| compound | functional | remark | energy of substitutional Mg relative to the lowest-energy Mg configuration there [eV] | excess energy of the Mg_Rh–V_Rh defect complex over the most favorable Mg state there [eV] | interstitial or interstitialcy Mg defect energy, with the most stable Mg state there as zero [eV] |
|---|---|---|---|---|---|
| Mg diffusion along the Σ5 (310)[001] symmetric tilt grain boundary in fcc Rh | RPBE | the same calculation in r2SCAN missed its lab check | 0.00 | 1.09 | 0.87 |